trigonal NbMoCoAl₉ in P312, Ag_Al center (site 3 of 4), 1/27 substitution by PBEsol → ΔE_sub 0.99 eV